Q: What does r2SCAN meta-GGA give for VIr3 (P63/mmc)?
A: The elastic shear modulus is 204 GPa, the modulus of elasticity in tension is 512 GPa, the Poisson's ratio (μ) is 0.26, the ρ is 18.9 g/cm³, the bulk modulus B is 350 GPa and the AU is 0.14.

Q: What does r2SCAN+rVV10 give for C4H12Cl2FeO4 (P2_1/c, No. 14)?
A: The elastic shear modulus is 10.2 GPa, the modulus of elasticity in tension is 25.7 GPa, the Poisson's ratio (μ) is 0.26, the ρ is 1.90 g/cm³, the bulk modulus B is 14.9 GPa and the AU is 1.6.

Q: What does r2SCAN meta-GGA give for Y6RuZn5 (Cmmm)?
A: The elastic shear modulus is 38.0 GPa, the modulus of elasticity in tension is 96.9 GPa, the Poisson's ratio (μ) is 0.28, the ρ is 6.04 g/cm³, the bulk modulus B is 71.9 GPa and the AU is 0.34.

Q: What does r2SCAN meta-GGA give for BaSr3Zn8 (P3m1)?
A: The elastic shear modulus is 20.3 GPa, the modulus of elasticity in tension is 51.6 GPa, the Poisson's ratio (μ) is 0.27, the ρ is 5.57 g/cm³, the bulk modulus B is 36.7 GPa and the AU is 0.44.